RPBE//r2SCAN+rVV10 gives the reaction SiH3Cl(g) → SiH2Cl* + H* (dissociative adsorption) at two neighbouring rebonded atoms at a step's foot (bare Si and bare Si) on adsorbate-free Si(001)-2×1 with SB steps in the rebonded configuration (4.73 nm² cell) (remark: r2SCAN+rVV10 missed its lab check on barriers; a structure isn't fully relaxed; its electronic state is in doubt; the steps were kept buckled, though a level form with spins is lower in some methods) an activation energy for the back reaction of 1.92 eV.
ωB97M-V//r2SCAN+rVV10 gives the ligand transfer Cl* + BBr3 → Br* + BClBr2, which hands Br to a top Hf atom (originally bonded to 4 O and 3 Cl) on chlorinated monoclinic HfO2(-111), with 9.2 Cl per nm² (1.31 nm² cell) (remark: r2SCAN+rVV10 missed its lab check on barriers; a far lower form of the product probably exists; a lower path may exist; includes the strain of a crowded layer) a transition-state energy relative to the adsorbed products of 1.63 eV.
r2SCAN+rVV10 predicts that the reaction O-H* + SiMe3(NMe2) → O-SiMe3* + HNMe2 (first ligand exchange) on α-quartz SiO2(10-10) with 7.6 vicinal silanols per nm² (1.31 nm² cell) (remark: this method missed its lab check on barriers; a barrierless path may exist; a higher saddle may lie on the way; a lower path may exist; other bonds change too; the saddle covers only a later part of the step) has an energy barrier of the reverse surface reaction, from adsorbed products of 1.71 eV and an energetic span of the reaction path, desorption included (largest rise from any state to a later one) of 1.03 eV.
r2SCAN+rVV10 gives the etch step F(g) → F (on the site's own Si), with the surface's Ge-Si (the named bond) parted (the first reaction of F• near the Si-Ge dimer bond of (*Ge)2(*GeF)SiF) on Si0.5Ge0.5(100)(2×1) with one F per dimer atom (at a site where one Si atom starts bonded to F at 1.59, Ge at 2.38, Ge at 2.39, Ge at 2.46 Å, 1.22 nm² cell) (remark: this method missed its lab check on barriers; a barrierless path may exist; a lower path may exist; another bond may react more easily; its electronic state is in doubt; one random arrangement of the alloy; semilocal DFT tends to lower or remove radicals' barriers; the etchant has already bound at the start; the saddle covers only part of the step; the saddle may be that of another motion) an energy barrier for the back reaction of 1.88 eV.
HISS gives Si dangling bond with two Si and one O back bonds near the interface of Si(001) with a HfO2/SiO2 stack (0.6 Å into the Si from interface 1, the upper (001) face of Si against SiO2, total charge 0, reaction: Si-H → bare Si + H in a nearby bond) (remark: one path at one site in one model; the products have a lower arrangement; the same calculation in HSE06 missed its lab check) a barrier height for the reverse reaction of 0.74 eV and a total-energy change from initial to final state of 2.62 eV.
RPBE//r2SCAN+rVV10 gives the reaction GeH4(g) + Cl* → GeH3* + HCl(g) (exchange with a surface group; the two bonds swap partners) at a surface Ge atom on Ge(110):Cl (1.36 nm² cell) (remark: not checked against measurements; a state may be no true minimum; includes the strain of a crowded layer) an energy barrier of the reverse surface reaction, from adsorbed products of 0.11 eV.
hybrid DFT (HSE06) predicts that a Si dangling bond (backed by three C) near the interface of SiO2 on the polar faces of 4H-SiC (0.8 Å into the 4H-SiC from interface 1, the Si face, (0001), of 4H-SiC against SiO2, total charge 0, reaction: Si-H → bare Si + H in a nearby bond) (remark: one path at one site in one model; the bonds that change differ from those named; an end point may not be fully relaxed; the path dips below its end; a lower spin state wasn't relaxed; this method missed its lab check) has a barrier height for the reverse reaction of 1.90 eV.
DFT (r2SCAN) gives a Si dangling bond with two Ge back bonds and one Si back bond near the interface between a HfO2/SiO2 stack and Si0.75Ge0.25(001) strained to the Si lattice constant (0.6 Å into the Si0.75Ge0.25 from interface 4, the lower (001) face of Si0.75Ge0.25 against SiO2, total charge 0, reaction: Si-H → bare Si + H on a nearby anion) (remark: one path at one site in one model; the products have a lower arrangement; the same calculation in HSE06 missed its lab check) a barrier height for the reverse reaction of 0.38 eV and a total-energy change from initial to final state of 1.94 eV.
r2SCAN+rVV10 gives a-Al2O3/a-InGaZnO4 interface with a nearby oxygen vacancy (6.4 Å into the amorphous InGaZnO4 from interface 1, total charge 0, reaction: the O vacancy + H2 → 2 H on its cations) (remark: one path at one site in one model; an end point may not be fully relaxed; more than one step, with one saddle converged; the path dips below its end; not checked against measurements) a barrier height for the reverse reaction of 0.86 eV.
DFT (r2SCAN) gives an N dangling bond (backed by two Si) near the interface of Si3N4 on Si(001) (0.0 Å into the Si from interface 2, total charge +1, reaction: among the atoms of N-H + H in a bond of the channel, a step that breaks Si-H and Si-H and forms Si-Si and N-H) (remark: one path at one site in one model; a more direct path may be much lower; the same calculation in HSE06 missed its lab check) a barrier height for the reverse reaction of 2.14 eV.
RPBE gives an O vacancy near the interface of orthorhombic HfO2(100) on amorphous SiO2 (0.7 Å into the orthorhombic HfO2 from interface 1, total charge 0, reaction: among the atoms of the O vacancy + H2, a step that breaks O-Si and forms Hf-O and Hf-H) (remark: one path at one site in one model; a more direct path may be much lower; a doubtful saddle; no saddle lies above both ends; not checked against measurements) a barrier height for the reverse reaction of 1.05 eV.
r2SCAN+rVV10 gives the etch step *Al + *OH + HF(g) + HF(g) → *Al-F + HF(g) + H2O(g) (HF turning OH into H2O, with a second HF as the proton's relay) on AlN(0001) with 75% of the top-layer Al atoms terminated by OH and 25% by H2O (1.00 nm² cell) (remark: not checked against measurements; a higher saddle may lie on the way; other bonds change too; the polar slab has an unscreened field; the saddle covers only a later part of the step; the saddle covers only part of the step; the surface is metastable, as it has a lower form) a backward activation energy Ea,b (adsorbed products as reference) of 0.73 eV.